First-principles data

| formula | space group | functional | bulk modulus B [GPa] |
|---|---|---|---|
| Zr2VSi2 | P4/mbm, no. 127 | DFT-PBEsol | 160 |
| Ir3Ga2B | Pmm2, no. 25 | PET-OMat-S (machine-learned potential) | 225 |
| LiZrRuAs | F-43m, no. 216 | DFT-PBEsol | 154 |
| AgCuSn4 | P4/mmm, no. 123 | DFT-HSE06 | 64 |